First-principles data

In$_{4}$IrPdLa$_{2}$ in Amm2; HSE06; longitudinal speed of sound in a polycrystal 3.678 km/s; transverse speed of sound in a polycrystal 1.829 km/s; elastic Debye temperature 213.3 K
Au$_{4}$RhRu$_{3}$ in C222; r²SCAN; longitudinal speed of sound in a polycrystal 4.491 km/s; transverse speed of sound in a polycrystal 2.105 km/s; elastic Debye temperature 283.8 K
TaVC in P2$_{1}$/m; PBEsol; longitudinal speed of sound in a polycrystal 6.063 km/s; transverse speed of sound in a polycrystal 3.333 km/s; elastic Debye temperature 479.9 K
Al$_{3}$Ni$_{4}$Ge in Im$\bar{3}$m; PBEsol; longitudinal speed of sound in a polycrystal 6.211 km/s; transverse speed of sound in a polycrystal 3.110 km/s; elastic Debye temperature 456.5 K
PbPdHf in F$\bar{4}$3m; PET-OMat-S (machine-learned potential); longitudinal speed of sound in a polycrystal 3.724 km/s; transverse speed of sound in a polycrystal 1.949 km/s; elastic Debye temperature 230.2 K
Ag$_{4}$PtPdY$_{6}$ in I4/mmm; PBEsol; longitudinal speed of sound in a polycrystal 4.044 km/s; transverse speed of sound in a polycrystal 2.029 km/s; elastic Debye temperature 241.1 K
InZr$_{3}$B in Pm$\bar{3}$m; PET-MAD-S 1.6 (machine-learned potential); longitudinal speed of sound in a polycrystal 5.588 km/s; transverse speed of sound in a polycrystal 3.133 km/s; elastic Debye temperature 380.3 K
Al$_{4}$PtCuIr$_{2}$ in C222; PBEsol; longitudinal speed of sound in a polycrystal 5.357 km/s; transverse speed of sound in a polycrystal 2.866 km/s; elastic Debye temperature 398.5 K
InY$_{3}$N in Pm$\bar{3}$m; PET-OMat-S (machine-learned potential); longitudinal speed of sound in a polycrystal 5.439 km/s; transverse speed of sound in a polycrystal 3.352 km/s; elastic Debye temperature 390.7 K
Al$_{2}$B$_{2}$PAs$_{3}$ in Cm; PBEsol; longitudinal speed of sound in a polycrystal 6.721 km/s; transverse speed of sound in a polycrystal 3.921 km/s; elastic Debye temperature 500.6 K
Bi7SbO12 in P1; PBEsol; longitudinal speed of sound in a polycrystal 2.651 km/s; transverse speed of sound in a polycrystal 1.690 km/s; elastic Debye temperature 213.1 K
Ru2GaAl in Fm-3m; PET-OMAD-S (machine-learned potential); longitudinal speed of sound in a polycrystal 5.946 km/s; transverse speed of sound in a polycrystal 3.154 km/s; elastic Debye temperature 443.6 K
ZnV$_{5}$ in Cmmm; PBEsol; longitudinal speed of sound in a polycrystal 6.080 km/s; transverse speed of sound in a polycrystal 2.824 km/s; elastic Debye temperature 402.7 K
CuPtScMg in F$\bar{4}$3m; PET-OMAD-S (machine-learned potential); longitudinal speed of sound in a polycrystal 4.360 km/s; transverse speed of sound in a polycrystal 2.155 km/s; elastic Debye temperature 285.7 K
Cr$_{3}$VSeS$_{5}$ in P1; PBEsol (remark: not the ground state); longitudinal speed of sound in a polycrystal 5.732 km/s; transverse speed of sound in a polycrystal 3.477 km/s; elastic Debye temperature 448.4 K
ZrRuFePb in F-43m; SevenNet-0 (machine-learned potential); longitudinal speed of sound in a polycrystal 4.016 km/s; transverse speed of sound in a polycrystal 1.239 km/s; elastic Debye temperature 163.4 K
Ta$_{2}$NaRbO$_{6}$ in Fm$\bar{3}$m; MACE-MPA-0+D3(BJ) (machine-learned potential); longitudinal speed of sound in a polycrystal 6.851 km/s; transverse speed of sound in a polycrystal 3.983 km/s; elastic Debye temperature 561.3 K
OsNbP in F$\bar{4}$3m; PBEsol; longitudinal speed of sound in a polycrystal 5.583 km/s; transverse speed of sound in a polycrystal 2.673 km/s; elastic Debye temperature 351.0 K
Al$_{4}$SbBi$_{3}$ in P$\bar{4}$3m; AM05; longitudinal speed of sound in a polycrystal 3.728 km/s; transverse speed of sound in a polycrystal 2.117 km/s; elastic Debye temperature 220.9 K
AuMg$_{2}$Eu in Cmcm; HSE06; longitudinal speed of sound in a polycrystal 3.194 km/s; transverse speed of sound in a polycrystal 1.790 km/s; elastic Debye temperature 201.0 K
Al$_{2}$B$_{4}$As$_{5}$P in Cm; PET-OMat-S (machine-learned potential); longitudinal speed of sound in a polycrystal 6.579 km/s; transverse speed of sound in a polycrystal 3.929 km/s; elastic Debye temperature 508.8 K
Cr$_{2}$Ti$_{2}$CN in Imma; PBEsol; longitudinal speed of sound in a polycrystal 8.994 km/s; transverse speed of sound in a polycrystal 5.251 km/s; elastic Debye temperature 795.5 K
Ba$_{6}$Se$_{3}$Te$_{2}$S in C2/m; PBEsol; longitudinal speed of sound in a polycrystal 3.604 km/s; transverse speed of sound in a polycrystal 2.046 km/s; elastic Debye temperature 203.6 K
rock-salt PbTe in Fm-3m; PET-OMAD-S (machine-learned potential); longitudinal speed of sound in a polycrystal 2.816 km/s; transverse speed of sound in a polycrystal 1.543 km/s; elastic Debye temperature 159.0 K [measured: longitudinal speed of sound 2910 m/s, or 2.91 km/s (300 K, ultrasonic pulse-echo), transverse speed of sound 1600 m/s, or 1.6 km/s (NaCl type), Debye temperature 125 K (cubic, single crystal)]